Simulation summary

adsorbate-free Co(0001), reaction aniline → NHPh* + H* (dissociative adsorption), surface cell area 0.84 nm²; RPBE//r²SCAN+rVV10 (remark: r2SCAN+rVV10 missed its lab check on barriers); barrier height referenced to the adsorbed state 0.84 eV; E_TS − E(separated reactants) 1.07 eV; reverse activation energy 0.44 eV; ΔE‡_overall, largest rise from any state to a subsequent one 1.07 eV
β-Si₃N₄(0001), surface coverage 6.0 NH₂ nm⁻² and 6.0 NH nm⁻², reaction N-MoCl4* + NH3 → N-MoCl3(NH2)* + HCl (co-reactant's ligand exchange; following N-H* + MoCl5 → N-MoCl4* + HCl; the grafted Mo is bonded to one N of the surface; one surface proton has also moved), surface cell area 1.50 nm²; r²SCAN+rVV10 (remark: this method missed its lab check on barriers); barrier height referenced to the adsorbed state 1.37 eV; E_TS − E(separated reactants) 0.46 eV
clean germanium-terminated silicon (001) surface, 2×1, reaction Sn (adatom) + Ge (top layer) → Sn (top layer) + Ge (adatom) (an adatom's exchange into the top layer), surface cell area 2.36 nm²; rev-vdW-DF2//r²SCAN+rVV10 (remark: not checked against measurements; a spin crossing wasn't calculated; its electronic state is in doubt); forward reaction barrier, E_a,fwd 0.98 eV; E_b,rev from an intermediate state 0.72 eV
Si(100)-(2×1), with one F on each dimer atom, etch step (*Si)2(*SiF)SiF + NH3(g) → (*Si)2(*SiF)Si(NH2) + HF(g) (NH3 replacing F), 1.18 nm² cell; rev-vdW-DF2//r²SCAN+rVV10 (remark: r2SCAN+rVV10 missed its lab check on barriers); E_act (adsorbed reactants → TS) 0.56 eV; energy of the transition state with respect to the infinitely separated reactants 0.02 eV; reverse barrier height (from an intermediate state) 0.41 eV; overall energy barrier (largest increase from any state to a subsequent one, including desorption) 1.03 eV
amorphous TiO₂ film surface with an areal OH density of 4.1/nm², reaction O-H* + MoCl5 → O-MoCl4* + HCl at a full inhibitor layer of bis(dimethylamino)dimethylsilane (bound by SiMe2(NMe2)2 + H* → SiC4H12N* + C2H7N; 2.0 per nm²), 1.46 nm² surface unit cell; optB88-vdW//r²SCAN+rVV10 (remark: not checked against measurements; one patch of a glass that a learned potential made; the adsorbed precursor is ionized, so this holds only at about one per cell); surface reaction barrier starting from the adsorbed state 0.69 eV
hydroxylated monoclinic-phase HfO₂ (-111), OH site density 2.3 per nm² terminal plus 2.3 per nm² bridging, reaction O-H* + O-Hf(MeCp)2(OMe)* → (O)2Hf(MeCp)2* + MeOH (later ligand exchange; following O-H* + Hf(MeCp)2Me(OMe) → O-Hf(MeCp)2(OMe)* + CH4; the grafted Hf is bonded to one O of the surface), surface cell area 1.31 nm²; HSE06-D3(BJ)//r²SCAN+rVV10 (remark: r2SCAN+rVV10 missed its lab check on barriers; other bonds change too); forward reaction barrier, E_a,fwd 1.36 eV; backward barrier from the adsorbed products 0.01 eV; overall energy barrier including desorption (largest rise from any state to a later one) 1.91 eV
clean molybdenum (110) surface, reaction MoOCl4 → MoOCl3* + Cl* at a full inhibitor layer of butanal (bound by butanal → C4H7O* + ½ H2; 5.9 per nm²), 1.54 nm² surface unit cell; r²SCAN+rVV10 (remark: not checked against measurements; an unconfirmed saddle; the adsorbed precursor is ionized, so this holds only at about one per cell; the inhibitors move aside, over an unknown barrier); surface reaction barrier starting from the adsorbed state 1.94 eV
otherwise H-covered Ge(001)-(2×1) with an in-plane strain of +1.5%, reaction Cl* + H* → HCl(g) (recombinative desorption; both atoms leave one Ge atom) with both atoms from the first of two neighbouring top atoms that aren't dimerised (GeH-Cl and GeH-H), surface cell area 2.64 nm²; rev-vdW-DF2//r²SCAN+rVV10 (remark: r2SCAN+rVV10 missed its lab check on barriers); forward reaction barrier, E_a,fwd 1.68 eV; backward barrier from the adsorbed products 0.67 eV
amorphous Si₂N₂O substrate exposing 1.7 NH₂, 3.4 OH and 3.4 NH sites per square nanometer, reaction N-H* + SiH3Me → N-SiH2Me* + H2 (SiH3Me = methylsilane), 1.18 nm² surface unit cell; r²SCAN+rVV10 (remark: this method missed its lab check on barriers; its edge-sharing tetrahedra may be unusually reactive; one patch of a glass that a learned potential made; the slab has a lower form); surface reaction barrier starting from the adsorbed state 1.53 eV; energy of the transition state with respect to the separated reactants 1.14 eV
bare (10-10) surface of wurtzite ZnO, ligand transfer O* + SF4 → O-SF3* + F*, which hands F to a top Zn atom (originally bonded to 3 O), surface unit cell of 1.34 nm²; ωB97M-V//r²SCAN+rVV10 (remark: not checked against measurements); E(TS) − E(adsorbed state) -0.05 eV; E_TS − E_separated reactants -1.35 eV; reverse activation energy 0.12 eV; max_(i<j) (E_j − E_i) along the reaction path 0.00 eV
amorphous SiO2 with 4.1 OH per nm², etch step (*O)2SiF2 + H2O(g) + H2O(g) → (*O)SiF2(OH) + *OH + H2O(g) (H2O breaking the Si-O back bond, with a second H2O as the proton's relay; once the site has reacted with 1 HF), at the Si that starts bonded to F at 1.57, F at 1.58, O at 1.60 and O at 1.61 Å, whose 1.61 Å bond breaks, 1.45 nm² cell; HSE06-D3(BJ)//r²SCAN+rVV10 with a CCSD(T) cluster correction (remark: r2SCAN+rVV10 missed its lab check on barriers; one patch of a glass that a learned potential made; one site of one small amorphous model; the surface is metastable, as it has a lower form); E_act (adsorbed reactants → TS) 1.15 eV; energy of the transition state with respect to the infinitely separated reactants -0.21 eV; overall energy barrier (largest increase from any state to a subsequent one, including desorption) 1.15 eV
bare W(110), reaction Mo(PhEt)2 → C16H19Mo* + H* (by C-H scission; Mo(PhEt)2 = bis(ethylbenzene)molybdenum) at a full inhibitor layer of 3-hexyne (bound by hexyne → C6H9* + ½ H2; 3.4 per nm²), less one molecule per cell,, 1.48 nm² cell; rev-vdW-DF2//r²SCAN+rVV10 (remark: not checked against measurements); surface reaction barrier starting from the adsorbed state 0.92 eV
clean (-111) facet of m-ZrO₂, etch step SF6(g) → F (on 1 Zr) + F (on 2 Zr) + SF4 (on 1 Zr), where the SF4 is held only through its F, with no bond from its S to the surface (SF6 breaking its S-F bond), surface unit cell of 1.33 nm²; r²SCAN+rVV10 (remark: not checked against measurements; its electronic state is in doubt; the path was followed in a higher electronic state); E(TS) − E(adsorbed state) 1.57 eV; E_TS − E_separated reactants 1.13 eV; reverse activation energy 1.43 eV; max_(i<j) (E_j − E_i) along the reaction path 1.57 eV
bare (100) face of TiN, reaction HfCpCl3 → C5H4Cl3Hf* + H* (by C-H scission, with the H going to the surface's N; HfCpCl3 = trichloro(cyclopentadienyl)hafnium), 1.16 nm² surface unit cell; RPBE//r²SCAN+rVV10 (remark: r2SCAN+rVV10 missed its lab check on barriers); surface reaction barrier starting from the adsorbed state 1.16 eV; energy of the transition state with respect to the separated reactants 1.01 eV
hydroxylated rutile SnO₂ (110) surface with terminal and bridging OH densities of 4.7 and 4.7 nm⁻² respectively, reaction O-H* + MoO2Cl2 → O-MoO2Cl* + HCl (first ligand exchange), surface cell area 1.29 nm²; r²SCAN+rVV10 (remark: this method missed its lab check on barriers; sensitive to the slab's thickness); barrier height referenced to the adsorbed state 0.82 eV; E_TS − E(separated reactants) -0.22 eV; backward barrier from the adsorbed products 0.14 eV; overall energy barrier including desorption (largest rise from any state to a later one) 0.83 eV
Ir(111), with a quarter layer of O in fcc hollows (2×2), reaction Ru(EtCp)2 → C14H17Ru* + H* (dissociative adsorption), surface cell area 1.02 nm²; rev-vdW-DF2//r²SCAN+rVV10 (remark: r2SCAN+rVV10 missed its lab check on barriers; a higher saddle may lie on the way); barrier height referenced to the adsorbed state 1.02 eV; E_TS − E(separated reactants) -0.37 eV; reverse activation energy 0.27 eV; ΔE‡_overall, largest rise from any state to a subsequent one 1.02 eV